Calculated properties

KHf2N3 in P-3m1
functional: r2SCAN
magnetic moment per atom: 0.00 μB/atom

Cs4IrSi22 in P4_2/mmc
functional: r2SCAN
bulk modulus B: 69 GPa

Cs6Pb5InBr18 in P1, (01-1) slab
functional: r2SCAN+rVV10
remark: perhaps lowered by a distortion
γ_surf: 0.24 J/m^2

Li2AgGaSiS5 in P2_1
functional: HSE06
calculated bandgap: 3.60 eV